1. a-SiBCN containing 8 at.% H (Si28B24N54C8H10 cell), one He atom: r2SCAN on r2SCAN+rVV10 geometries (remark: not checked against measurements; the glass is a bond-switching model) ΔE_sol (free gas → lowest-energy site, negative if exothermic, median over 5 cells) 0.00 eV